DFT results

PtAl2 (Fm-3m), slip by 1/2[110] on (001), between atomic planes 1.48 Å apart / RPBE on r2SCAN geometries (remark: not checked against measurements) / unstable stacking fault energy (relaxed only along the normal): 1796 mJ/m²
Cu (111), bare, reaction HfCp2Cl2 → Hf(C5H5)2Cl* + Cl* (HfCp2Cl2 = dichlorobis(cyclopentadienyl)hafnium) at a full inhibitor layer of aniline (bound by aniline → C6H6N* + ½ H2; 5.4 per nm²), less one molecule per cell,, 1.48 nm² surface unit cell, gas-phase pressure of 10 Pa / transition-state theory on rev-vdW-DF2//r2SCAN+rVV10 (remark: not checked against measurements; a surface atom is drawn up, over an unknown barrier; from a constrained structure, not a true saddle; with estimated vibrations) / log10 of the rate constant of the reaction from the adsorbed state in s⁻¹ (250 °C): -13.5
gas-phase reaction [BaCl2]2 → 2 BaCl2 / a collision-limit estimate on PBE0-D3(BJ) (remark: not checked against measurements) / log10 of an upper bound on the high-pressure rate constant in s⁻¹ (200 °C): -5.6 / log10 of an upper bound on the high-pressure rate constant in s⁻¹ (300 °C): -1.3 / log10 of an upper bound on the high-pressure rate constant in s⁻¹ (400 °C): 1.6
amorphous In2O3, H atom (of a hydroxyl; nearest O at 1.004 and 1.56 Å; its O has In at 2.19 Å (which has 5 O), In at 2.24 Å (7 O), In at 2.28 Å (6 O)) at interstitial H (charge -1; as a hydroxyl; nearest metals In at 2.4 Å, In at 2.5 Å, In at 2.6 Å, In at 2.8 Å and In at 3.1 Å) / LAK on r2SCAN geometries (remark: such values missed their lab check, which had only other elements; a learned potential made the glass; the structure isn't a minimum in HSE06; metals trap two of the electrons, and in HSE06 such forms are almost never as stable as charge +1; includes a lasting rearrangement of the glass) / quadrupole coupling C_Q of ²H: 0.179 MHz / field-gradient asymmetry η: 0.11
the reaction SiHOCH3* → CH3O* + SiH* on Si-terminated NbSi2(10-12) / optB88-vdW//rev-vdW-DF2 (remark: not checked against measurements; the surface itself rearranges) / reaction energy (each species adsorbed separately): -0.40 eV
ferroelectric orthorhombic zirconia, carbon-for-zirconium substitution, atoms exchanged with reservoirs of the pure elements / HSE06 (remark: a hybrid suits this metal reservoir poorly; not checked against measurements) / formation energy with Fermi level in mid gap: 8.70 eV / most stable charge with Fermi level in mid gap: 0.00 e / formation energy with Fermi level at valence band top (charge +4): 5.06 eV / formation energy with Fermi level at valence band top (charge +2): 6.70 eV / formation energy with Fermi level at valence band top (charge 0): 8.70 eV / formation energy with Fermi level at valence band top (charge -2): 17.27 eV
gaseous Al(CF3)Cl⁺, singlet, rearranged, cation of: chloro(trifluoromethyl)aluminium / ωB97X-D3(BJ) / Al-C distance: 2.116 Å / Al-Cl distance: 2.014 Å
IGZO (InGaZnO₄) (P2/m), fluorine at an interstitial site next to an aluminum-for-gallium substitution, Ga and Zn ordered in rows, charge 0, spin 1/2, about C1 symmetry, nucleus: O with 1 Ga at 1.87 Å and 2 Zn at 1.99 to 2.01 Å, 2.34 Å from the atom with the most spin / HSE06 / principal ¹⁷O hyperfine value (smallest in size): -14.1 MHz / principal ¹⁷O hyperfine value (middle in size): -14.2 MHz / principal ¹⁷O hyperfine value (largest in size): -128 MHz / core-polarization part of the isotropic ¹⁷O hyperfine coupling: 32.3 MHz
Ruddlesden-Popper Ba2TiO4, (001) film at -2% biaxial strain, space group I4/mmm, the ideal Ruddlesden-Popper cell's axes a ≤ b / PBEsol on r2SCAN+rVV10 geometries (remark: this method missed its lab check) / optical permittivity along a: 5.42 / optical permittivity along b: 5.42 / optical permittivity along c: 4.98
reaction Co(CH2CHCH2)* → Co* + CH2CHCH2* on Co/Si-terminated CoSi(100) precovered with 8.5 SiCl per nm², A = 1.17 nm² / rev-vdW-DF2 (remark: this method puts whole depositions too far uphill; the layer rearranges into a higher form than its reference, and a lower one may exist; the program warned about an electronic state; an adsorbed state may be short-lived; the search may have missed a lower arrangement of the layer) / reaction energy (each species adsorbed separately): 0.23 eV
Sm-doped m-HfO₂ (P21/c), 6.25 cat% Sm, with 1.56% compensating O vacancies, fully relaxed, single Hf₃₀Sm₂O₆₃ SQS / HSE06 on r2SCAN+rVV10 geometries (remark: not checked against measurements) / energy relative to the polar Pca21 phase: -56.7 meV per formula unit
a 3-atom Co cluster on Si(111), with one CH3 on each top Si atom, unreacted with the surface / rev-vdW-DF2 (remark: the same calculation in r2SCAN+rVV10 missed its lab check; may include a change of the surface itself; an atom lies within the surface; the flat form isn't level) / energy of the heaped or upright form less the flat-lying form: 2.35 eV